Calculations on an ordered monolayer of the aminosilane C16H21NSi (O-H* + R-SiMe2(NMe2) → O-SiMe2R* + HNMe2, R = biphenyl-4-yl) on α-Al2O3(0001) hydroxylated to 15.3 bridge-bonded OH per nm² (packing density 2.04 molecules/nm², 2 per supercell) with BEEF-vdW on rev-vdW-DF2 geometries (remark: not checked against measurements) yield a reaction energy per molecule (from the uncoated surface and the gas, negative if favourable) of -0.50 eV.
Calculations on an ordered monolayer of the carboxylic acid C12H24O3 (R-COOH → RCOO* + ½ H2, R = 11-hydroxyundecyl) on Ru(0001) (clean surface) (packing density 3.97 molecules/nm², 1 per supercell) with optB88-vdW on rev-vdW-DF2 geometries (remark: not checked against measurements) yield a reaction energy per molecule (from the uncoated surface and the gas, negative if favourable) of -2.67 eV.